We ran r²SCAN+rVV10 on SiAlCaON glass (26.8 at.% Si, 12.4 at.% Al, 2.1 at.% Ca, 28.2 at.% O and 30.6 at.% N) (remark: a learned potential made the glass) and found that its mass per unit volume is 2.89 g/cm³. When amorphous Fe61Co16B12Si11 is calculated with r2SCAN meta-GGA (remark: a learned potential made the glass), the density (d) is 7.277 g/cm³, the mean number of nearest neighbours is 12.34, the mean bond length is 2.500 Å and the formation energy per atom is -0.039 eV/atom. When SiYON glass (39.5 at.% Si, 2.1 at.% Y, 11.1 at.% O and 47.3 at.% N) is calculated with r²SCAN+rVV10 (remark: a learned potential made the glass), the density (d) is 3.153 g/cm³, the Young's modulus is 231.491 GPa, the average coordination number of the cations is 4.124, the mean bond length is 1.772 Å and the formation energy per atom is -1.421 eV/atom. We ran r²SCAN+rVV10 on boron sodium silicon germanium oxide glass (Na/(B+Na+Si+Ge) = 0.2, Si/(B+Na+Si+Ge) = 0.2, Ge/(B+Na+Si+Ge) = 0.14) (remark: a learned potential made the glass) and found that its density (d) is 2.507 g/cm³, its Young's modulus is 34.311 GPa, its average coordination number of the cations is 3.958, its mean bond length is 1.787 Å and its formation energy per atom is -2.451 eV/atom. When amorphous Hf65Ta35 oxide is calculated with r²SCAN+rVV10 (remark: a learned potential made the glass), the mass per unit volume is 9.00 g/cm³. We ran r²SCAN+rVV10 on zirconium hafnium tantalum oxide glass (Hf/(Zr+Hf+Ta) = 0.31, Ta/(Zr+Hf+Ta) = 0.23) (remark: a learned potential made the glass) and found that its mass per unit volume is 7.36 g/cm³. When amorphous Si29Te71 oxide is calculated with r²SCAN+rVV10 (remark: a learned potential made the glass), the density (d) is 4.778 g/cm³, the Young's modulus is 50.071 GPa, the average coordination number of the cations is 4.074, the mean bond length is 1.868 Å and the formation energy per atom is -1.609 eV/atom. We ran r2SCAN meta-GGA on glassy Fe-Cr-B (25 at.% Cr and 23 at.% B, balance Fe) (remark: a learned potential made the glass) and found that its mass per unit volume is 7.01 g/cm³. When amorphous Sn69In22Ga9 oxide is calculated with r²SCAN+rVV10 (remark: a learned potential made the glass), the mass per unit volume is 6.58 g/cm³. When glassy Ni-W-Zr (17 at.% W and 16 at.% Zr, balance Ni) is calculated with r2SCAN meta-GGA (remark: a learned potential made the glass; some cells are partly ordered), the mass per unit volume is 10.7 g/cm³. When amorphous Si58Y37Ti5 oxide is calculated with a learned potential, the mass per unit volume is 3.420 g/cm³, the number density n is 71.927 atoms/nm³ and the average coordination number of the cations is 4.997. When Ge-Se-Te-Sb glass (29 at.% Se, 18 at.% Te and 5 at.% Sb, balance Ge) is calculated with r²SCAN+rVV10 (remark: a learned potential made the glass), the density (d) is 5.098 g/cm³, the Young's modulus is 30.133 GPa, the mean number of nearest neighbours is 3.023, the mean bond length is 2.570 Å and the formation energy per atom is -0.027 eV/atom. We ran a learned potential on Se-Ge glass (16 at.% Ge, balance Se) and found that its mass per unit volume is 4.020 g/cm³, its number density n is 31.053 atoms/nm³ and its mean number of nearest neighbours per atom is 2.322. We ran r²SCAN+rVV10 on amorphous Zn74In16W10 oxide (remark: a learned potential made the glass) and found that its density (d) is 6.305 g/cm³, its Young's modulus is 96.340 GPa, its average coordination number of the cations is 4.639, its mean bond length is 2.010 Å and its formation energy per atom is -1.724 eV/atom. When amorphous Si44Ca40Al16 oxide is calculated with r²SCAN+rVV10 (remark: a learned potential made the glass), the mass per unit volume is 2.76 g/cm³. When S-Te-Ge glass (42 at.% Te and 8 at.% Ge, balance S) is calculated with r²SCAN+rVV10 (remark: a learned potential made the glass), the mass per unit volume is 4.10 g/cm³.